{"compound": "rutile GeO2 (P42/mnm) with Mo/(Mo+Ge) = 4.17% (1.5×10²¹ cm⁻³)", "system": "periodic array of neutral dopants, at the undoped r2SCAN lattice, no spin-orbit coupling", "method": "DFT (r2SCAN)", "remark": "not checked against measurements", "mean energy of the second-lowest minority-spin Mo d level in the conduction band (above the valence band edge) [eV]": 4.16, "bottom of the second-lowest minority-spin Mo d level in the conduction band (above the valence band edge) [eV]": 4.08, "top of the second-lowest minority-spin Mo d level in the conduction band (above the valence band edge) [eV]": 4.33, "filling of the second-lowest minority-spin Mo d level in the conduction band [%]": 0.0, "share on Mo of the second-lowest minority-spin Mo d level in the conduction band [%]": 66}